At the SCAN+rVV10 level, Na3LiO4 (Amm2) (remark: doubtful: it includes the strain energy of another functional's geometry) shows a LiO–NaO mixing energy (P42/mnm endmembers as reference) of 24.71 meV atom⁻¹.